Compound & Symmetry & Case & Method & Remark & Result \\
\hline
baddeleyite (ZrO$_{2}$) & - & titanium replacing zirconium (Ti$_{Zr}$), net spin moment: 2 μB for charge +2, 1 μB for charge +1 & DD-r²SCAN & the same atoms are lower as another defect; such values missed their lab check & vertical emission energy if radiative (electron capture at charge +2) 4.01 eV \\
HfZrO$_{4}$ & Pc, no. 7 & gold replacing hafnium (Au$_{Hf}$), total magnetic moment 1 μB for q = -4 and 0 μB for q = -5, metastable configuration at q = -4 & DD-r²SCAN & one charge is never the lowest (negative U); it has rearranged away from the named sites; an unsure charge correction; the host also self-traps holes; such values missed their lab check & vertical emission energy if radiative (hole capture at charge -5) 2.95 eV; vertical photoionization energy (hole release from charge -4) 5.18 eV \\
monoclinic HfO$_{2}$ & P2$_{1}$/c, no. 14 & fluorine replacing oxygen next to barium replacing hafnium (F$_{O}$–Ba$_{Hf}$), 3-coordinate O site, mean O–Hf bond length 2.08 Å, spin-only moments 1 μB (charge 0) and 0 μB (charge -1) & HSE06 hybrid DFT & one charge is never the lowest (negative U); such energies were too low in their lab check & vertical emission energy if radiative (electron capture at charge 0) 2.73 eV; vertical photoionization energy (electron release from charge -1) 5.56 eV \\
wurtzite ZnO & P6$_{3}$mc, no. 186 & phosphorus replacing oxygen (P$_{O}$), net spin moment: 1 μB for charge +2, 0 μB for charge +1 & DD-r²SCAN & one charge is never the lowest (negative U); such values missed their lab check & vertical emission energy if radiative (electron capture at charge +2) 0.81 eV; vertical photoionization energy (electron release from charge +1) 2.67 eV; vertical emission energy if radiative (hole capture at charge +1) 0.68 eV; vertical photoionization energy (hole release from charge +2) 2.54 eV \\